r2SCAN+U run on rubidium thallium vanadium fluoride RbTl2V3F12 (space group R-3m) finished: theoretical band gap E_g = 1.3 eV